Computed values

formula; system; theory; remark; SAM formation energy per molecule vs the unfunctionalized surface and gas-phase precursor (negative if exothermic) [eV]; WF of the uncoated surface [eV]
pristine (100) facet of Cu; ordered monolayer of the phosphonic acid C6H7O3P (R-PO(OH)2 → RPO3H* + ½ H2, R = phenyl), grafting density 3.94 molecules/nm², 2 per simulation cell; BEEF-vdW on rev-vdW-DF2 geometries; not checked against measurements; -1.54; 4.75